Simulation summary

Crystal & Space group & Theory & Remark & Energy of mixing from Sr2TeH2 and Sr2SeH2 in the I4/mmm structure [meV/atom] \\
\hline
Sr4TeSeH4 & P2/m & SCAN & doubtful: it includes the strain energy of another functional's geometry & 11.19 \\
Sr8Te3SeH8 & C2/m & BEEF-vdW & doubtful: it includes the strain energy of another functional's geometry & 5.320 \\